DFT results

| formula | symmetry | system | theory | remark | result |
|---|---|---|---|---|---|
| Nb₂CoNiSi₄ | Pm | - | DFT (PBEsol) | - | electronic DOS in a window of about ±0.2 eV centered on the Fermi energy 0.423 states/eV per atom |
| UBiTe | P4/nmm | - | DFT (PBEsol) | - | electronic DOS in a window of about ±0.2 eV centered on the Fermi energy 2.486 states/eV per atom; spin polarisation near the Fermi level 89.24 %; maximum site-projected spin moment 2.508 μB |
| Nb₇Ru | Im-3m | +4.5% strain along [001], no Poisson relaxation | mBEEF | - | electronic DOS in a window of about ±0.2 eV centered on the Fermi energy 1.090 states/eV per atom |
| Pb2CrWO6 | Fm-3m | +1.6% uniaxial strain along [110] | r2SCAN meta-GGA | - | electronic DOS in a window of about ±0.2 eV centered on the Fermi energy 0.219 states/eV per atom; spin polarisation near the Fermi level -99.90 %; maximum site-projected spin moment 2.584 μB; elastic strain energy 1.744 meV per atom; σ (uniaxial, tension positive) 3.059 GPa |
| Hf₂BiAs | R-3m | - | DFT (PBEsol) | - | electronic DOS in a window of about ±0.2 eV centered on the Fermi energy 0.418 states/eV per atom; Fermi velocity averaged over the Fermi surface 4.084 10⁵ m/s |
| Mn₂Fe₃Ni₅ | P4/mmm | - | PBEsol+SOC | - | electronic DOS in a window of about ±0.2 eV centered on the Fermi energy 1.082 states/eV per atom; maximum site-projected spin moment 2.509 μB; magnitude of the largest atomic orbital magnetic moment 0.054 μB |
| FePt₂Ni | P4/mmm | - | DFT (PBEsol) | - | electronic DOS in a window of about ±0.2 eV centered on the Fermi energy 0.890 states/eV per atom; Fermi velocity averaged over the Fermi surface 3.246 10⁵ m/s; spin polarisation near the Fermi level -54.50 %; maximum site-projected spin moment 3.167 μB |
| Dy₂Pt₅Si₂ | P4/mmm | - | WC | doubtful | electronic DOS in a window of about ±0.2 eV centered on the Fermi energy 4.193 states/eV per atom |
| VRh | P4/mmm | - | DFT (PBEsol) | - | electronic DOS in a window of about ±0.2 eV centered on the Fermi energy 1.079 states/eV per atom; Fermi velocity averaged over the Fermi surface 4.435 10⁵ m/s; arithmetic mean of the Voigt and Reuss shear moduli 108.4 GPa; VRH-averaged elastic modulus E 285.4 GPa; elastic stiffness constant C11 458.0 GPa; elastic stiffness constant C12 118.6 GPa |
| CdCuO₂ | I-42d | - | r2SCAN meta-GGA | - | electronic DOS in a window of about ±0.2 eV centered on the Fermi energy 0.368 states/eV per atom; spin polarisation near the Fermi level -97.09 %; maximum site-projected spin moment 0.617 μB |
| CaAg₂Si₂ | I4/mmm | biaxially strained by +2.4% in the (100) plane | OFR2 | - | electronic DOS in a window of about ±0.2 eV centered on the Fermi energy 0.300 states/eV per atom |
| Rh₄Pt | R-3m | in the Rh₄Ni lattice | DFT (PBEsol) | - | electronic DOS in a window of about ±0.2 eV centered on the Fermi energy 1.226 states/eV per atom |
| SrAgO₂ | Cmmm | - | DFT (PBEsol) | - | electronic DOS in a window of about ±0.2 eV centered on the Fermi energy 0.177 states/eV per atom |
| W₃Ag₂Ni | P4/mmm | in the W₃Ir₂Ni lattice | MS-B86bl | - | electronic DOS in a window of about ±0.2 eV centered on the Fermi energy 0.946 states/eV per atom |
| Co₃Ag₂Cu₂ | C2/m | - | SOGGA | - | electronic DOS in a window of about ±0.2 eV centered on the Fermi energy 0.780 states/eV per atom; spin polarisation near the Fermi level -57.80 %; maximum site-projected spin moment 1.630 μB |
| Pb₃BiO₆ | R-3 | - | DFT (PBEsol) | - | electronic DOS in a window of about ±0.2 eV centered on the Fermi energy 0.125 states/eV per atom |
| CrMnF₆ | R-3 | in the CrNiF₆ lattice | r2SCAN+rVV10 | - | electronic DOS in a window of about ±0.2 eV centered on the Fermi energy 0.527 states/eV per atom; spin polarisation near the Fermi level 100 %; maximum site-projected spin moment 3.469 μB |
| Ta2PdSb3 | P-4m2 | - | r2SCAN-L | - | electronic DOS in a window of about ±0.2 eV centered on the Fermi energy 0.683 states/eV per atom |
| PtCu₃ | P4/nmm | - | TM | - | electronic DOS in a window of about ±0.2 eV centered on the Fermi energy 0.501 states/eV per atom |
| Rh₃NiAl₆ | Amm2 | - | DFT-LDA | - | electronic DOS in a window of about ±0.2 eV centered on the Fermi energy 0.445 states/eV per atom |
| SnSe₂ | R-3m | +3% strain along [11-20], no Poisson relaxation | vdW-DF-cx | - | electronic DOS in a window of about ±0.2 eV centered on the Fermi energy 0.125 states/eV per atom; elastic strain energy 7.008 meV per atom; σ (uniaxial, tension positive) 2.606 GPa |
| GaAlAs₂ | P6₃mc | - | HSE06+D3(BJ) | doubtful | electronic DOS in a window of about ±0.2 eV centered on the Fermi energy 0.037 states/eV per atom |
| MnFe3PtNi | Pmm2 | - | HSE06 hybrid DFT | - | electronic DOS in a window of about ±0.2 eV centered on the Fermi energy 0.292 states/eV per atom; spin polarisation near the Fermi level -33.18 %; maximum site-projected spin moment 3.707 μB |
| Mo₆SnPb | Pm-3 | - | DFT-LDA | - | electronic DOS in a window of about ±0.2 eV centered on the Fermi energy 0.578 states/eV per atom |